First-principles data

Compound & Symmetry & System & Theory & Remark & Result \\
\hline
In2Tl3Cl2Br3 & No. 8 & (001) biaxial strain, ε = -2.4% & RS-DDH & - & calculated smallest valence-to-conduction band gap at the same k-point 3.060 eV \\
Hf3N2O3 & No. 63 & - & r2SCAN & - & D_calc 9.099 g cm⁻³; average nearest-neighbor distance 2.087 angstrom; lattice parameter a 4.032 angstrom; unit cell dimension b 10.51 angstrom; length of lattice vector c 10.54 angstrom; mean Hf-site bond distance (CN = 6) 2.137 angstrom \\
LaYMo2N6 (lanthanum yttrium molybdenum nitride) & No. 38 & (010) biaxial strain, ε = -2.25% & HSE06 & - & calculated smallest valence-to-conduction band gap at the same k-point 1.670 eV \\
Mg2Y2CuAu3 intermetallic & No. 107 & - & vdW-DF & - & cell volume per atom 20.6 Å³ per atom \\
Mg2IrAl3 intermetallic & No. 166 & - & SevenNet-l3i5 (machine-learned potential) & - & cell volume per atom 16.8 Å³ per atom \\
CaZn intermetallic & No. 221 & - & HSE12s & without LO-TO splitting & highest Γ-point phonon frequency 156 cm^-1 \\
Rb2AgBr3Cl & Amm2 & - & MACE-MPA-0 (machine-learned potential) & - & B_0 8 GPa \\
Sn2Mg2P3As & No. 5 & (001) biaxial strain, ε = +0.75% & HISS & - & cell volume per atom 25.4 Å³ per atom \\